Calculated properties

We ran the study of a defect in DD-RSH-CAM (in r²SCAN+rVV10's lattice) on an interstitial cobalt atom (Co_i) in BiAlS3 (space group Ama2) and found that its DD-RSH-CAM donor ionization energy is 1.00 eV, its DD-RSH-CAM acceptor transition level of the defect relative to the valence band maximum is 2.52 eV and its depth of the deepest CTL from the closest band edge (DD-RSH-CAM functional) is 1.00 eV.
We ran DFT-r2SCAN on a (10-10)-oriented SrCo2Al9 surface (space group P6/mmm) (NM calculation) and found that its E_surf is 1.39 J m⁻².
We ran DFT-r2SCAN on a (107)-oriented AcGe2 surface (space group I41/amd) and found that its work function φ is 3.65 eV.
When TaMoBC (space group Cmcm) is calculated with DFT-r2SCAN, the magnetic moment per atom is 0.00 μ_B/atom.
When ordered Mg0.4Cd0.2Zn0.4Te (space group I-4m2) is calculated with r²SCAN+rVV10, the donor level depth EC − ED (hydrogenic model) is 26.5 meV, the hydrogenic donor radius is 29.9 Å and the static permittivity εs in the screened Coulomb potential of a point charge is 9.1.
We ran r²SCAN+rVV10, against HSE06's band edges on a substitutional antimony impurity at the selenium site (Sb_Se) in delta-GaSe and found that its acceptor energy level EA measured from the top of the valence band is 0.16 eV and its deepest defect level measured from the nearest band edge is 0.16 eV.
We ran r²SCAN+U on alpha-FeSO4 (space group Cmcm) and found that its modulus of elasticity in shear is 41 GPa and its modulus of elasticity is 104 GPa.
When CuMnVO4 (space group Cmcm) is calculated with r²SCAN+U, the max. atomic moment is 4.21 μB, the magnetization is 0.00 T and the energy advantage of parallel spin alignment over the best alternative arrangement is -7 meV per magnetic atom.
When La7InAl7VO24 (space group P1) is calculated with r²SCANh, the theoretical VBM–CBM gap is 3.26 eV.
When CuPt2S4 (space group P2/m) is calculated with DFT-r2SCAN, the formation energy of the most stable exchange antisite pair is 1.48 eV.
We ran r²SCAN+rVV10 on RhAsSe (space group P213) and found that its K0 is 149 GPa.
When ZrW31 (space group Fm-3m) is calculated with DFT-r2SCAN, the magnetic moment per atom is 0.00 μ_B/atom.
When ZrGa4C4 (space group P-3m1) is calculated with DFT-r2SCAN, the average volume per atom is 12.4 A^3/atom.
When InB3O6 (space group P63mc) is calculated with DFT-HSE06, the theoretical VBM–CBM gap is 6.18 eV.
We ran DFT-HSE06 on BaY2O4 (space group Pnma) and found that its theoretical minimum direct energy gap is 4.84 eV and its theoretical band gap including spin-orbit coupling is 4.84 eV.
When Zr3TaC4 (space group Pm-3m) is calculated with DFT-r2SCAN, the modulus of elasticity in shear is 197 GPa and the modulus of elasticity is 471 GPa.